{"compound": "Sr2AuSb", "space_group": "P4/mmm", "method": "DFT-HSE06", "density of states within about 0.2 eV of the Fermi energy [states/eV per atom]": 0.196, "Fermi velocity averaged over the Fermi surface [10⁵ m/s]": 9.973}
{"compound": "TiSnSe4", "space_group": "P-3m1", "method": "HSE06+D3(BJ)", "heat of formation [eV atom⁻¹]": -0.83}